Task: estimate the r2SCAN result for tetragonal ZnCoFe2 (P4/mmm).
Answer: mean Bader charge on iron atoms 0.14 e, mean Bader charge on cobalt atoms -0.19 e and mean Bader charge on zinc atoms -0.09 e